Computed values

CoPt7 in Fm-3m, Mn substituting for Co, 1 in 4 / DFT (PBEsol) / energy of substitution: -0.91 eV
CaZn2TeO6 in R3, rhombohedral, F at the O position (site 1 of 2), 1/24 substitution / hybrid DFT (HSE06) / energy of substitution: -0.35 eV
La4Ge3 (lanthanum germanide) in I-43d, cubic, Bi at the Ge position, 1/12 substitution / DFT (r2SCAN) / energy of substitution: -0.26 eV
AgZrPO5 in C2/c, monoclinic, As at the P position, 1/4 substitution / MACE-MPA-0 (machine-learned potential) / energy of substitution: 3.87 eV
Ga6Al2N5P3 in Pm, monoclinic, Ge at the P position (site 1 of 3), 1/6 substitution / r2SCAN+rVV10 (remark: doubtful) / energy of substitution: 1.66 eV
CsCl-type RhIn in Pm-3m, cubic, Sn at the Rh position, 1/16 substitution / DFT (r2SCAN) / energy of substitution: 3.21 eV
Ca3YAu4 intermetallic in Im-3m, cubic, Na at the Ca position, 1/12 substitution / WC (remark: doubtful: it includes the strain energy of another functional's geometry) / energy of substitution: 1.08 eV
M-type LuTaO4 in C2/c, Hf substituting for Lu, 1 in 4 / hybrid DFT (HSE06) (remark: doubtful) / energy of substitution: 2.03 eV
Ag4Cl3Br in I-42m, tetragonal, Se at the Cl position (site 2 of 2), 1/12 substitution / DFT (r2SCAN) / energy of substitution: 1.67 eV
MnTe2 (manganese ditelluride) in P-3m1, trigonal, Fe at the Mn position, 1/9 substitution / MACE-MPA-0 (machine-learned potential) (remark: doubtful: it includes the strain energy of another functional's geometry) / energy of substitution: 0.59 eV
Au7AgIn2Sb2 in C2/m, Ge substituting for Sb, 1 in 4 / DFT (PBEsol) / energy of substitution: 0.32 eV
Ni2SnAs (nickel tin arsenide) in Pmmn, orthorhombic, In at the Sn position, 1/8 substitution / N12 / energy of substitution: 0.33 eV
PtIn2 in Fm-3m, Al substituting for Pt, 1 in 8 / PET-OMat-S (machine-learned potential) / energy of substitution: 1.86 eV
YbPdCu4 in F-43m, Ca substituting for Yb, 1 in 4 / DFT (PBEsol) / energy of substitution: 0.48 eV
Mg2B (magnesium boride) in C2/m, monoclinic, S at the B position, 1/18 substitution / DFT (PBEsol) / energy of substitution: 0.49 eV
Cu3Au-type Pt3In, Fe at the Pt position, 1/24 substitution / hybrid DFT (HSE06) (remark: doubtful) / energy of substitution: -0.55 eV
AgGaTe2 in I-42d, Ge substituting for Ga, 1 in 8 / PET-OMAD-S+D3(BJ) (machine-learned potential) / energy of substitution: 1.17 eV
NbPt5Pd2 intermetallic in I4/mmm, tetragonal, Ta at the Nb position, 1/5 substitution / hybrid DFT (HSE06) / energy of substitution: -0.35 eV
CuC2N3 (copper(I) dicyanamide) in Cmcm, orthorhombic, Ir at the Cu position, 1/6 substitution / DFT (LDA) (remark: doubtful: it includes the strain energy of another functional's geometry) / energy of substitution: 3.04 eV
molybdic oxide-II, Y at the Mo position, 1/8 substitution / r2SCAN+rVV10 (remark: doubtful) / energy of substitution: 1.82 eV
Ir7Co intermetallic in Fm-3m, cubic, Rh at the Co position, 1/4 substitution / hybrid DFT (HSE06) (remark: doubtful) / energy of substitution: 0.84 eV
Mo2SSeTe2 in P1, triclinic, P at the Se position, 1/6 substitution / DFT (LDA) (remark: doubtful: it includes the strain energy of another functional's geometry) / energy of substitution: 1.01 eV
HfAuIn intermetallic in P-6m2, hexagonal, Mg at the In position, 1/12 substitution / TM (remark: doubtful: it includes the strain energy of another functional's geometry) / energy of substitution: 0.53 eV
Cd2Zn3Se5 in I-4m2, Cu substituting for Zn (site 1 of 2), 1 in 9 / PET-MAD-S 1.6 (machine-learned potential) / energy of substitution: 1.61 eV